Computed values

the reaction CHCHCHC* → CHCHC* + CH* on Mo/Si-terminated tetragonal MoSi2(110); optB88-vdW//rev-vdW-DF2 (remark: not checked against measurements); reaction energy E_rxn, non-interacting separate adsorbates -0.83 eV